Calculated properties

According to r2SCAN+rVV10, the etch step (*Ge)GeH(OH)2 + HF(g) + H2O(g) → *GeH + GeHF(OH)2(g) + H2O(g) (HF breaking the last Ge-Ge back bond, with H2O as the proton's relay) on Ge(111) with a single hydrogen atom chemisorbed on each first-layer germanium atom (simulation box with 1.25 nm² in-plane area) (remark: not checked against measurements) has a co-adsorption energy of the two reactant molecules (negative if bound) of -1.21 eV, a relative energy of the separated products (separated reactants = 0) of -0.09 eV, a final-state energy relative to the separated reactants (products still adsorbed) of -0.64 eV and a desorption energy E_des of both gas-phase products of 0.55 eV.
According to HSE06-D3(BJ)//r2SCAN+rVV10, the etch step (*N)SiF3 + HF(g) + MeOH(g) → *NH + CH3OH(g) + SiF4(g) (HF breaking the last Si-N back bond, with MeOH as the proton's relay; once the site has reacted with 2 HF; the site also has a dative bond) on β-Si3N4(0001) with 6.0 NH2 and 6.0 NH per nm² (1.50 nm² cell) (remark: not checked against measurements; the reference surface relaxed to a lower form) has a co-adsorption energy of the two reactant molecules (negative if bound) of -1.21 eV and a relative energy of the separated products (separated reactants = 0) of -0.46 eV.
According to RPBE//r2SCAN+rVV10, the reaction O-Si(SiCl3)Cl2* + H2O + NH3 → O-Si(SiCl3)Cl(OH)* + NH3·HCl (co-reactant's ligand exchange; following O-H* + Si2Cl6 → O-Si(SiCl3)Cl2* + HCl; the grafted Si is bonded to one O of the surface; SiCl3 = trichlorosilyl) on hydroxylated α-cristobalite SiO2(101) (single silanols, 4.9 OH/nm²) (simulation box cross-sectional area: 1.63 nm2) (remark: not checked against measurements) has a co-adsorption energy of both molecules before reaction, negative if bound of -0.68 eV and an energy change on going from infinitely separated reactants to surface-bound products, before any desorb of -1.15 eV.